Computed values

Task: estimate the HSE06 with spin-orbit coupling where it matters result for trigonal GaGeSe (space group P-3m1).
Answer: mean electron mass 0.13 electron masses

Task: estimate the r2SCAN, without spin-orbit coupling, over all directions result for tetragonal O<sub>6</sub>PbRa<sub>2</sub>Ti (space group P4mm).
Answer: mean electron mass 0.44 electron masses